Calculations on hexagonal InCuY (No. 194) with HSE06 yield a volume per atom of 21.9 Å³/atom.
With PBEsol, we obtain for tetragonal SnCaBeSiP4 (No. 82) a volume per atom of 21.8 Å³/atom.
With rev-vdW-DF2, we obtain for SrPd2SiP (I4mm) a density of states N(E) averaged over approximately EF ± 0.2 eV of 0.454 states/eV per atom.
With SevenNet-l3i5 (machine-learned potential), we obtain for Mg2SiO4 (P-3m1) a formation energy from the elements of -2.75 eV/atom. In the lab, Mg2SiO4 (forsterite, Pnma) shows a formation enthalpy of -2178.5 kJ/mol (298 K).
Calculations on trigonal Ag2Rh3Sb (No. 164) with HSE06 yield a calculated band gap of 0.00 eV.
With MACE-MPA-0 (machine-learned potential), we obtain for cubic AlPtMoW (No. 216) (at the lattice parameters of WMoNiAl) a lowest zone-center optical phonon frequency (negative if imaginary) of 155.1 cm⁻¹.
Calculations on InSi2 (R-3m) with HSE06 yield a density of states N(E) averaged over approximately EF ± 0.2 eV of 0.218 states/eV per atom and an avg. Fermi velocity vF of 13.59 10⁵ m/s.
With SevenNet-0 (machine-learned potential), we obtain for Rb2HgSe (Fm-3m) a formation energy from the elements of -0.73 eV/atom.
With PBEsol, we obtain for orthorhombic AlIn2ScN4 (No. 65) (remark: doubtful) a one-third of the trace of the high-frequency dielectric tensor of 8.617 and a polarization-averaged long-wavelength refractive index of 2.936.
Calculations on monoclinic InSbSTe2 (No. 12) with PET-MAD-S 1.6+D3(BJ) (machine-learned potential) yield a volume per atom of 28.9 Å³/atom.
With PET-OMat-S (machine-learned potential), we obtain for CaAg3Zn2 (P6/mmm) a formation energy from the elements of -0.22 eV/atom.
With PBEsol+D3(BJ), we obtain for β-Ge3N4 (remark: doubtful: it includes the strain energy of another functional's geometry) a formation energy from the elements of -0.30 eV/atom. Experiment gives Ge3N4 (phase not stated) a formation enthalpy of -61.9 kJ/mol (298 K).
Calculations on CsNaHgSe2 (I-4m2) with HSE06 yield a calculated direct band gap of 1.391 eV.
With MS-B86bl, we obtain for cubic InS (No. 216) a density of states N(E) averaged over approximately EF ± 0.2 eV of 0.578 states/eV per atom and an avg. Fermi velocity vF of 4.636 10⁵ m/s.
Calculations on monoclinic HfBaAs2O8 (No. 12) with DD-r2SCANH yield a calculated band gap of 7.77 eV.
Calculations on RbYO2 (P63/mmc) with PET-OMat-S (machine-learned potential) yield a volume per atom of 17.4 Å³/atom.